First-principles data

Compound, Symmetry, System, Functional, Remark, Result
GaB4As3PSb, P1, -1% biaxial strain in the (100) plane, HSE06 hybrid DFT, -, calculated minimum vertical band gap 2.245 eV
In₄AlP₂Sb₃, Imm2, -, SOGGA, without LO-TO splitting, ω_max(Γ) 341 1/cm